According to rev-vdW-DF2, (bis(trimethylsilyl)amido)diethylindium adsorbed on bare Cu(111) (undissociated, 0.67 molecules/nm²) has a shortest In-Cu bond length between adsorbate and surface of 2.79 Å.